DFT results

substrate-free TiO2 film (tetragonal rutile, P42/mnm) with (001) orientation and 10 layers of cations, biaxial strain ε = -2%, bare surfaces by r2SCAN+rVV10 (remark: not checked against measurements) => layer-resolved ECoN, cation layer 1 from the higher-E_vac surface 3.9, layer-resolved ECoN, cation layer 2 from the higher-E_vac surface 4.8, layer-resolved ECoN, cation layer 3 from the higher-E_vac surface 5.3, layer-resolved ECoN, cation layer 4 from the higher-E_vac surface 5.4, layer-resolved ECoN, cation layer 5 from the higher-E_vac surface 5.5, layer-resolved ECoN, cation layer 6 from the higher-E_vac surface 5.5